Computed values

Formula  Theory  Net Bader charge on the adsorbate [e]  Work function change on adsorption (one adsorbate per 1.12 nm²) [eV]  Highest harmonic wavenumber of the adsorbate [cm-1]
CH$_3$C(O)CC(CH$_2$)O adsorbed on the Mo(110) surface  rev-vdW-DF2  -1.86  -0.49  3127